Calculated properties

At the PBE+D3(BJ) level, In2SeS (P3m1) (P3m1-ordered, unlike-pair fraction 33%) shows a crystal density of 5.064 g cm⁻³, a mean distance to the closest neighbouring atom of 2.597 angstrom, an a-axis lattice constant of 3.957 angstrom and a lattice constant c of 32.96 angstrom. According to r2SCAN, trigonal potassium hexafluorogermanate has a crystal density of 3.497 g cm⁻³, a mean distance to the closest neighbouring atom of 2.032 angstrom, an a-axis lattice constant of 5.610 angstrom, a lattice constant c of 4.614 angstrom and a Ge-site bond length averaged over the 6 nearest neighbours of 1.806 angstrom. In experiments on it, the density is 3.32 g/cm³ and a = 5.63, c = 4.66 Å (J1_13 type).